Calculated properties

[r2SCAN] MgS3Sc2 (P-3m1, no. 164): G = 53.4 GPa, Young's modulus (Y) = 135 GPa, Poisson's ratio = 0.26, ρ = 3.28 g cm⁻³, hydrostatic bulk modulus = 95.1 GPa, A_U = 0.64
[r2SCAN] LaO6Sr2Ta (P2_1/c, no. 14): mean Bader effective charge Q_B of Sr = 1.62 e, mean Bader effective charge Q_B of La = 2.11 e, mean Bader effective charge Q_B of Ta = 3.01 e, mean Bader effective charge Q_B of O = -1.39 e
[r2SCAN] FeGe4Y2 (Amm2, no. 38): yttrium 4d density of states at the Fermi energy per eV per yttrium atom = 0.40, iron 3d density of states at the Fermi energy per eV per iron atom = 0.91, germanium 4s density of states at the Fermi energy per eV per germanium atom = 0.028, germanium 4p density of states at the Fermi energy per eV per germanium atom = 0.20
[r2SCAN] Ba2O4Ta (I4/mmm, no. 139): mean Bader effective charge Q_B of Ba = 1.46 e, mean Bader effective charge Q_B of Ta = 2.67 e, mean Bader effective charge Q_B of O = -1.40 e